thortveitite-type In₂Si₂O₇ (1 1 0), thickness t = 15.4 Å
functional: MACE-MPA-0 (machine-learned potential)
surface formation energy: 0.80 J m-2

HfWO4 [P4/mmm], (101) surface, 8.6 Å film
functional: PBEsol
WF: 3.83 eV

BiSbTe₃, 2D slab, biaxially strained in-plane by +0.8%
functional: PBE
conduction band minimum below the vacuum level: 4.37 eV

RuLiN [#186], +1.6% biaxial strain in the (0001) plane, indexed on the ordered cell
functional: PBE
computed widest band gap in the vicinity of the Fermi level: 0.345 eV
computed ε(lowest unoccupied) − ε(highest occupied): 0.345 eV

Cd2SiO4 [Pbam], (010) surface, 4.9 Å film
functional: PBE
conduction band minimum below the vacuum level: 4.35 eV

spinel In₂MgO₄ [#227], neutral H interstitial defect, 28-atom cell, chemical potentials of the pure elements
functional: LAK
remark: doubtful: it includes the strain energy of another functional's geometry
formation enthalpy: 2.10 eV

Co₂C (1 0 0) [#58], thickness t = 8.6 Å
functional: WC
electronic DOS in a window of about ±0.2 eV centered on the Fermi energy: 0.963 states/eV per atom
electron spin polarization in an energy window around E_F: -49.23 %
largest local spin magnetic moment μ_spin: 0.928 Bohr magnetons

Cd2P3I [C2/c], (001) surface, 11.1 Å film
functional: r²SCAN
remark: doubtful: a missing or small moment may come from starting with too little spin, or none
conduction band minimum below the vacuum level: 4.97 eV

hexagonal close-packed Ru (101̄0), thickness t = 14.0 Å
functional: PBEsol
electronic DOS in a window of about ±0.2 eV centered on the Fermi energy: 1.220 states/eV per atom

BiSbSTe₂ [#12]
functional: PBEsol
direction-averaged hole mass m_h (harmonic mean): 0.423 m₀

B2 WTa, neutral vacant W site, supercell of 32 atoms
functional: PBE
electronic DOS in a window of about ±0.4 eV centered on the Fermi energy: 0.777 states/eV per atom

SnTi₃ (0 0 1) [#63], thickness t = 4.7 Å
functional: r²SCAN+rVV10
remark: doubtful: it includes the strain energy of another functional's geometry
surface formation energy: 1.86 J m-2